{"formula": "Cu3AgI4", "sg": "P-43m", "xc": "PBE0", "remark": "doubtful: it includes the strain energy of another functional's geometry", "energy relative to the composition-weighted average of CuI and AgI in their F-43m forms [meV per atom]": 9.114}
{"formula": "CuAg3I4", "sg": "P-43m", "xc": "r2SCAN meta-GGA", "remark": "doubtful: it includes the strain energy of another functional's geometry", "energy relative to the composition-weighted average of CuI and AgI in their F-43m forms [meV per atom]": 4.777}